r2SCAN+rVV10 run on CuGa2Te3I (space group No. 8) finished: me* (DOS) = 0.56 mₑ, effective density of states in the conduction band at 300 K = 1e+19 cm⁻³, splitting between the lowest and second-lowest conduction bands = 0.14 eV, effective mass of a hole (m*h) = 0.51 mₑ, hole DOS effective mass = 1.6 mₑ, VB effective density of states at 300 K = 4.9e+19 cm⁻³
r2SCAN run on SrAg2ZrF8 (space group No. 47) finished: me* (DOS) = 0.64 mₑ, effective density of states in the conduction band at 300 K = 1.3e+19 cm⁻³, splitting between the lowest and second-lowest conduction bands = 0.61 eV, effective mass of a hole (m*h) = 17 mₑ, hole DOS effective mass = 16 mₑ, VB effective density of states at 300 K = 1.7e+21 cm⁻³